DFT results

* Cu2MnGa [Fm-3m]: r2SCAN-L formation enthalpy -0.08 eV/atom
* AgLaO [P4/nmm]: r2SCAN formation enthalpy -2.17 eV/atom
* WSTe [Cm]: rVV10 formation enthalpy -0.38 eV/atom
* GeBi2Te4 [I-4m2]: LAK (remark: doubtful: it includes the strain energy of another functional's geometry) formation enthalpy 0.07 eV/atom [experiment: GeBi2Te4 (R-3m): formation enthalpy -114 kJ/mol]
* Cd5MgO6 [P31m]: PBEsol formation enthalpy -1.28 eV/atom
* Al2InP2As [Imm2]: PET-OMAD-S (machine-learned potential) formation enthalpy -0.40 eV/atom
* In4BP4Sb [Imm2]: r2SCAN formation enthalpy -0.04 eV/atom
* CaBF5 [Pmn21]: AM05 (remark: doubtful: it includes the strain energy of another functional's geometry) formation enthalpy -3.19 eV/atom
* WGe2 [P6222]: SevenNet-0 (machine-learned potential) formation enthalpy 0.01 eV/atom
* WNi2Si3 [R3m]: PBEsol formation enthalpy -0.23 eV/atom
* AuRhV [I4mm]: MACE-MPA-0 (machine-learned potential) formation enthalpy -0.15 eV/atom
* Al5Ru3Ti [Imm2]: OFR2 (remark: doubtful: it includes the strain energy of another functional's geometry) formation enthalpy -0.34 eV/atom